According to DFT-HSE06, the In_P defect in indium(III) phosphide (charge -1, spin 1/2, about Cs symmetry, nucleus: In with 3 P at 2.58 Å and 1 In at 2.63 Å, 2.63 Å from the atom with the most spin) has a net spin on the atom (in its Voronoi cell) of 0.004 electrons, a net s spin on the atom (in its PAW sphere) of -0.005 electrons, a net p spin on the atom (in its PAW sphere) of -0.003 electrons and a net d spin on the atom (in its PAW sphere) of 0.005 electrons.
According to r2SCAN+rVV10, the band of the symmetric W-C stretch of C bonded to Mo, O and three W (mixed with the skeletal bend at C bonded to Mo, O and three W; the higher in wavenumber of 2 such; one mode per cell) at the reacting site after the step Mo(CO)6 → Mo(CO)5* + CO* on clean (110) surface of tungsten (cell covering 1.1 square nanometres) (remark: not checked against measurements; the product may have lower forms) has an infrared intensity (per cell, field normal to the surface) of 26 km/mol.